## IrPtSn4 [P4/mmm]
PET-OMat-S (machine-learned potential) results
single-crystal elastic constant C44: 21.24 GPa
ν_VRH: 0.379
polycrystalline longitudinal sound velocity: 3.499 km s⁻¹
polycrystalline transverse sound velocity: 1.545 km s⁻¹
Debye temperature from elastic constants: 183.4 K